Calculated properties

La2Ni2GeAs (P-6m2, no. 187), substitutional Sr impurity at the La site, 1 out of 8
functional: vdW-DF3-opt1
remark: doubtful: it includes the strain energy of another functional's geometry
substitution energy E_sub: 0.84 eV

Zr2V3Cr intermetallic (R-3m, no. 166), substitutional Ti impurity at the vanadium site, 1 out of 12
functional: DFT-r2SCAN
unit-cell parameter a: 5.373 angstrom
unit-cell parameter c: 11.68 angstrom
mean distance between the dopant and its 12 nearest neighbours: 2.849 angstrom
lattice volume change on a per-atom basis: 0.904 %